Mg at the Σ3 (111) symmetric tilt boundary about [11̄0] in bcc Mo, segregant areal density 1.45 nm^-2 by PBEsol (remark: the same calculation in r2SCAN missed its lab check) => lowest segregation energy E_seg,min with respect to the most stable solute site in bulk Mo (negative if bound) -0.50 eV